Calculated properties

Q: What does DFT (PBEsol) give for YInN2 (P4/mmm)?
A: The c44 is 105.1 GPa, the Poisson's ratio (Voigt–Reuss–Hill average) is 0.236, the aggregate compressional wave velocity V_P is 6.599 km s⁻¹, the polycrystalline shear wave velocity is 3.880 km s⁻¹ and the Debye temperature from elastic constants is 534.5 K.

Task: estimate the DFT (PBEsol) result for ordered In0.5Al0.5P (P-4m2, no. 115) (+1% [001] uniaxial strain).
Answer: total energy per atom referenced to zero strain 0.471 meV atom⁻¹ and uniaxial stress (tension positive) 0.680 GPa